Calculated properties

Q: What does DFT-PBE give for orthorhombic ordered Mg₀.₅Cd₀.₅S₀.₇₅Se₀.₂₅ (Cmmm) ((010) biaxial strain, ε = -1%)?
A: The a-axis lattice constant is 7.623 Å, the b is 10.99 Å, the c-axis lattice parameter is 3.810 Å, the mass density is 4.668 g/cm³, the mean nearest-neighbour distance is 2.684 Å and the min. Cd–1NN distance is 2.694 Å.

Q: What does DFT-PBEsol give for tetragonal Ba₄ScSbTa₂O₁₂ (P4/mmm) (uniaxially strained by -1% along [110])?
A: The a-axis lattice constant is 5.814 Å, the c-axis lattice parameter is 8.393 Å, the mass density is 7.433 g/cm³, the mean nearest-neighbour distance is 2.174 Å, the min. Sc–1NN distance is 1.990 Å and the distance from scandium to the furthest atom in its first coordination sphere is 2.233 Å.